RPBE run on F_i at the asymmetric 70° GB (10 -6 -4 1)/(8 -6 -2 -9), hcp Ru, number 42 of 79 candidate sites, most stable first, ranked by a machine-learned force field, solute areal density 0.99 nm⁻² (remark: not checked against measurements; it moved off that site as it relaxed) finished: energy of segregation from the most favorable bulk Ru site (negative for exothermic segregation) = -1.11 eV